Within r2SCAN, (100) cleavage through a layer of interstitial F in molybdenum (Mo) (No. 229) (2.52 F per nm² or 1 per 4 primitive cells of the plane, neutral cell, cut between atomic planes 1.58 Å apart) (remark: not checked against measurements; r2SCAN probably overstates the clean faces' magnetism) is found to have a change in the rigid work of separation per F atom (from the pure crystal's) of -5.55 eV, a peak traction (in rigid separation) of 30.7 GPa and a relative change in the peak traction (from the pure crystal's) of -28.4 %.